N₂H₄* → NH₂NH* + H* on Cp-precovered Mo(110) (1.7 Cp/nm²), 1.75 nm² cell
functional: rev-vdW-DF2
remark: this method missed its lab check on clean surfaces' barriers; the clean surface's cell may differ in width
ΔΔE_TS (covered − clean, each vs. gas phase): 0.18 eV